Simulation summary

Hf3Ti2SiC6 in P31m | PBE (remark: doubtful: it includes the strain energy of another functional's geometry) | enthalpy of mixing ΔH_mix from the P3m1 end members HfSiC₂ and HfTiC₂: 45.26 meV/atom